| compound | space group | case | theory | remark | result | measured |
|---|---|---|---|---|---|---|
| (100) Sn2CdBeP4 surface | I-4, #82 | 5.7 Å film | PBE | - | ionization energy 4.61 eV | - |
| Y3Au3SeS5 | R3, #146 | - | PET-OMat-S (machine-learned potential) | - | G_VRH 12.11 GPa; modulus of elasticity (Hill average) 33.40 GPa; highest Gamma-point phonon wavenumber of the calculated cell 292.3 cm⁻¹; νH 0.379; longitudinal sound velocity vl (polycrystalline) 3.211 km/s; transverse wave speed cT in a polycrystalline solid 1.417 km/s | - |
| (010) orthorhombic SnCd2O4 surface | - | 10.0 Å film | PBEsol | - | electron affinity χ 5.28 eV | - |
| LaRuSi3 | I4mm | (100) surface, 8.5 Å film | rev-vdW-DF2 | - | DOS within ~0.2 eV of EF 0.443 states/eV per atom | - |
| (100) rutile-type RuO2 surface | - | 11.2 Å film | PBE | - | vacuum work function 5.62 eV | RuO2 (tetragonal, P42/mnm): work function = 5.2 eV |
| ordered Ta0.5Nb0.5NBr | P3m1, #156 | - | LDA | - | DOS within ~0.4 eV of EF 0.423 states/eV per atom; enthalpy of mixing ΔH_mix from the P3m1 end members NbNBr and TaNBr -17.82 meV per atom | - |
| Al3As2Sb | P3m1 | - | PBE+D3(BJ) | - | computed largest spacing between adjacent energy levels near the Fermi level 0.421 eV; computed electronic gap between occupied and empty levels 0.421 eV | - |
| Al8Cu4Y | Immm, #71 | neutral V_Cu center, 26-atom cell, from the pure elements | PBEsol | - | E_form 0.99 eV | - |
| HfSiSe | P4/nmm | (100) surface, 5.3 Å film | revPBE | - | vacuum work function 4.68 eV | - |
| WSeTe | Pnnm, #58 | - | GLLB-SC | - | effective mass of electrons 0.44 m_e | - |
| CuNi3 | - | (111) film, about 8 Å thick, with Co for the outermost Cu | r2SCAN | - | vacuum work function 4.98 eV | - |
| Al2LaGe2 | P-3m1, #164 | Lu_La center, 1 in 6 | r²SCAN+rVV10 | - | DOS within ~0.4 eV of EF 0.333 states/eV per atom | - |
| Bi4Te3Se3 | R-3m | - | PET-MAD-S 1.6+D3(BJ) (machine-learned potential) | - | volume 31.7 Å³ per atom | - |
| GeSe | - | nanosheet | PBE | - | electron affinity χ 3.40 eV | - |
| SnSi5 | Imm2, #44 | - | PBE | - | hole conductivity effective mass (directional harmonic mean) 0.192 m_e | - |
| (110) zinc-blende AlN surface | - | 4.6 Å film | r2SCAN | doubtful: it includes the strain energy of another functional's geometry | surface energy per unit area 2.62 J m⁻² | - |